First-principles data

FeCoPt₂ in I4/mmm, #139 by r2SCAN → ε″ (interband, 3 eV) 16, ε″ (interband, 5 eV) 6.9
Sc5Ni2Ru in I4/mcm by r2SCAN → ε″ (interband, 3 eV) 18, ε″ (interband, 5 eV) 6.6
NiRhIr2 in C2/m by r2SCAN → total magnetic moment per atom 0.31 μ_B/atom
V2CuAl in P21/m by r2SCAN → reflectivity for light of wavelength 450 nm 57 %, reflectivity for light of wavelength 550 nm 55 %, reflectivity for light of wavelength 633 nm 54 %, reflectivity for light of wavelength 650 nm 54 %